[DFT-PBEsol] EuMg₂N₂ (space group P3̄m1, No. 164): PBEsol gap of the bands other than f, at the valence in the Hubbard-I limit = 1.5 eV